Computed values

clean GaAs(001)-β2(2×4), neutral Sn atom on Ga's site, 2.55 nm² cell by RPBE//r2SCAN+rVV10 (remark: r2SCAN+rVV10 missed its lab check; the reference has a trapped carrier, so it depends on that one's depth) → segregation energy from the sixth atomic layer to the second atomic layer (a fourfold site), negative if favourable -0.43 eV, E<sub>seg</sub>(L6→L2, threefold), negative for favourable segregation -0.72 eV, energy change on moving the atom from the sixth to the fourth layer -0.31 eV